Calculated properties

Nb$_{2}$WSe$_{4}$S$_{2}$ (P3m1) by HSE => mean electron effective mass 1.70 electron masses